Calculations on the intermetallic Ag2CoSn (100) surface (space group P4/nmm, No. 129) (6.1 Å thick) with GGA-PBEsol yield a γ_surf of 1.30 J/m².
With GGA-PBEsol, we obtain for the (110) surface of TaZrCN (space group P4/mmm) (6.7 Å film) a γ_surf of 1.74 J/m².
Calculations on the intermetallic InAl4 (110) surface (space group I4/mmm, No. 139) (6.3 Å thick) with PET-OMat-S (machine-learned potential) yield a γ_surf of 0.61 J/m².
With vdW-DF-cx, we obtain for the (010) surface of TiIrSi2 (space group Pmc21) (9.3 Å film) (remark: doubtful: it includes the strain energy of another functional's geometry) a γ_surf of 2.10 J/m².
Calculations on the (010) face of HfTiGe2 (hafnium titanium germanide) (space group Amm2, No. 38) (5.8 Å thick) with GGA-PBE yield a γ_surf of 1.56 J/m².
Calculations on the (10-10) face of Sc2InN3 (scandium indium nitride) (space group P-3m1, No. 164) (5.6 Å thick) with SCAN (remark: doubtful: it includes the strain energy of another functional's geometry) yield a γ_surf of 3.02 J/m².
Calculations on the rock-salt InN (001) surface (space group Fm-3m, No. 225) (14.1 Å thick) with PBE+SOC (remark: doubtful: it includes the strain energy of another functional's geometry) yield a γ_surf of 0.78 J/m².
Calculations on the (001) face of TiV3O8 (titanium vanadium oxide) (space group Immm, No. 71) (9.8 Å thick) with r²SCAN (remark: doubtful: it includes the strain energy of another functional's geometry) yield a γ_surf of 0.54 J/m².
Calculations on the chalcopyrite CuBS2 (110) surface (5.3 Å thick) with PET-MAD-S 1.6 (machine-learned potential) yield a γ_surf of 0.39 J/m².
Calculations on the (101) face of HfWO4 (hafnium tungsten oxide) (space group P4/mmm, No. 123) (8.6 Å thick) with PET-OMat-S (machine-learned potential) yield a γ_surf of 1.06 J/m².
Calculations on the (11-20) surface of In2GaSbAs2 (space group P3m1) (6.6 Å film) with LDA (remark: doubtful: it includes the strain energy of another functional's geometry) yield a γ_surf of 0.66 J/m².
Calculations on the (100) surface of MnVO4 (space group Cmmm) (9.4 Å film) with PET-OMat-S (machine-learned potential) yield a γ_surf of 0.78 J/m².
Calculations on the (010) face of Ta2O5 (tantalum oxide) (space group Cmmm, No. 65) (6.5 Å thick) with SevenNet-l3i5 (machine-learned potential) yield a γ_surf of 0.70 J/m².
With GGA-PBEsol, we obtain for the (100) face of KLaTi2O6 (potassium lanthanum titanium oxide) (space group I-42m, No. 121) (11.1 Å thick) (remark: doubtful: it includes the strain energy of another functional's geometry) a γ_surf of 0.91 J/m².
With GGA-PBEsol, we obtain for the (100) face of PdNiGe2 (palladium nickel germanide) (space group Pmn2_1, No. 31) (5.3 Å thick) (remark: doubtful: it includes the strain energy of another functional's geometry) a γ_surf of 1.34 J/m².
Calculations on the Mg2AsCl (11-20) surface (space group R3m, No. 160) (6.5 Å thick) with GGA-PBEsol yield a γ_surf of 0.25 J/m².
With PBE+D3, we obtain for the (110) face of InP (indium phosphide) (12.6 Å thick) (remark: doubtful: it includes the strain energy of another functional's geometry) a γ_surf of 0.75 J/m². As measured, it has a surface energy of 0.86 J/m² ((110) face, fracture surface energy).
With GGA-PBE, we obtain for the NaCl-type BaS (001) surface (16.1 Å thick) a γ_surf of 0.31 J/m².
Calculations on the hcp Rh (10-11) surface (space group P6_3/mmc, No. 194) (4.2 Å thick) with SevenNet-0 (machine-learned potential) yield a γ_surf of 1.59 J/m².
With LDA, we obtain for the (001) surface of FeB-type TiSi (space group Pnma) (9.9 Å film) a γ_surf of 2.85 J/m².
With PBEsol+D3, we obtain for the (0001) face of low quartz (SiO2) (12.7 Å thick) (remark: doubtful: it includes the strain energy of another functional's geometry) a γ_surf of 2.55 J/m². As measured, SiO2 (quartz, P3121) has a mean surface energy of 0.78 J/m² (powder).
With GGA-PBEsol, we obtain for the intermetallic Ti2AgCu (110) surface (space group P4mm, No. 99) (8.9 Å thick) a γ_surf of 1.91 J/m².
With RPBE, we obtain for the (11-20) face of HfMoC (hafnium molybdenum carbide) (space group P3m1, No. 156) (6.3 Å thick) (remark: doubtful: it includes the strain energy of another functional's geometry) a γ_surf of 2.53 J/m².
Calculations on the (11-20) face of MgCd2O3 (magnesium cadmium oxide) (space group P3m1, No. 156) (7.0 Å thick) with PET-MAD-S 1.6+D3(BJ) (machine-learned potential) yield a γ_surf of 1.14 J/m².
With GGA-PBE, we obtain for the MgCdSSe (11-20) surface (space group P3m1, No. 156) (8.3 Å thick) (remark: doubtful: it includes the strain energy of another functional's geometry) a γ_surf of 0.35 J/m².
Calculations on the InGaPAs (010) surface (space group Cm, No. 8) (8.3 Å thick) with GGA-PBE yield a γ_surf of 0.53 J/m².
Calculations on the Li2ClI (11-20) surface (space group R-3m, No. 166) (8.0 Å thick) with PET-OMat-S (machine-learned potential) yield a γ_surf of 0.08 J/m².
With SevenNet-l3i5 (machine-learned potential), we obtain for the beta-BeO (100) surface (11.5 Å thick) a γ_surf of 0.77 J/m².
Calculations on the intermetallic MgPb3 (11-20) surface (space group P-6m2, No. 187) (5.3 Å thick) with optB88-vdW yield a γ_surf of 0.49 J/m².
Calculations on the (10-10) face of CaMgS2 (calcium magnesium sulfide) (space group R-3m, No. 166) (6.7 Å thick) with PBE+D3 (remark: doubtful: it includes the strain energy of another functional's geometry) yield a γ_surf of 1.11 J/m².
With GGA-PBEsol, we obtain for the Hf3SiO8 (010) surface (space group Cmmm, No. 65) (9.9 Å thick) a γ_surf of 1.13 J/m².
Calculations on the intermetallic CoGa2 (001) surface (space group P4/mmm, No. 123) (17.1 Å thick) with vdW-DF-cx (remark: doubtful: it includes the strain energy of another functional's geometry) yield a γ_surf of 1.39 J/m².